{"formula": "tetragonal RuAl2(101) slab", "sg": "I4/mmm, tetragonal", "case": "film 14.6 angstroms in thickness", "xc": "PBEsol", "surface energy [J/m²]": 2.48}
{"formula": "tetragonal ZnNi2Se4", "sg": "I41/amd, tetragonal", "xc": "r2SCAN", "lattice constant a [Å]": 7.224, "lattice constant c [Å]": 10.20}
{"formula": "rhombohedral RhPd3Te6", "sg": "R3, rhombohedral", "case": "Pd-site In (site 2 of 3), site fraction 1/12", "xc": "PBEsol", "lattice constant a [Å]": 6.972, "lattice constant c [Å]": 17.11, "mean distance from the doped site to its 7 nearest neighbours [Å]": 3.049, "change in volume per atom [%]": 3.170}
{"formula": "tetragonal BaScAu", "sg": "P4/nmm, tetragonal", "xc": "PBEsol", "calculated band gap [eV]": 0.00}
{"formula": "rhombohedral Po", "sg": "R-3m, rhombohedral", "lab value": "band gap 0 eV (β, simple rhombohedral, metallic, no gap)", "xc": "N12-SX", "calculated band gap [eV]": 0.00}
{"formula": "orthorhombic SrV3O7", "sg": "Pmmn, orthorhombic", "case": "vanadium-site Bi (9-fold site), site fraction 1/12", "xc": "PBEsol", "remark": "doubtful: the cell's symmetry or starting geometry may have kept it from a lower structure", "substitution energy [eV]": 3.65}
{"formula": "monoclinic TiCoNi2Si2", "sg": "P21/m, monoclinic", "case": "neutral Ni vacancy (4-fold site), 24-atom host supercell", "xc": "PBEsol+DMFT", "largest lasting moment of a d shell in the paramagnet [μB]": 0.204, "largest instantaneous moment of a d shell [μB]": 1.629}
{"formula": "Y3PdZn3Si2", "sg": "P-62m", "case": "(10-10) surface, 11.7 Å film", "xc": "r2SCAN", "density of states within about 0.2 eV of the Fermi level [states/eV per atom]": 0.462}
{"formula": "orthorhombic IrB", "sg": "Cmcm, orthorhombic", "case": "Ir-site Mn, site fraction 1/16", "xc": "r2SCAN", "substitution energy [eV]": 1.21}
{"formula": "tetragonal Pd8Cu(110) slab", "sg": "I4/mmm, tetragonal", "case": "film 17.3 angstroms in thickness", "xc": "OFR2", "remark": "doubtful: it includes the strain energy of another functional's geometry", "surface energy [J/m²]": 1.80}
{"formula": "rhombohedral SrCaNI", "sg": "R-3m, rhombohedral", "xc": "PBEsol+D3(BJ)", "hole mass (harmonic mean over directions) [m_e]": 3.631}
{"formula": "β-MoSi2", "sg": "P6222, hexagonal", "case": "Si-site vanadium, site fraction 1/18", "xc": "r2SCAN", "substitution energy [eV]": 1.16}